First-principles data

Cr2S3 (R-3c) was studied in r²SCAN, where its volume equals 17.1 Å³/atom.
Li2Cu7NbV2Te12 (Cmm2) (temperature: 600, bands: hse06, carriers: holes, doping: 19) was studied in r²SCAN's bands fitted to HSE06's (with spin-orbit coupling), where its band gap of the bands used, in HSE06 with spin-orbit coupling equals 0.89 eV.